Simulation summary

formula  symmetry  system  method  remark  nearest-neighbor Sr–C distance (4 C atoms) [angstrom]  Sr–C stretching force constant for the 4 nearest C neighbors [eV/Å²]
3C-SiC  F-43m  Sr on Si's site, charge +2, 2 unpaired electrons  DFT-HSE06  its small supercell probably lowers the symmetry; from a small supercell, whose images affect the defect strongly  2.32  7.6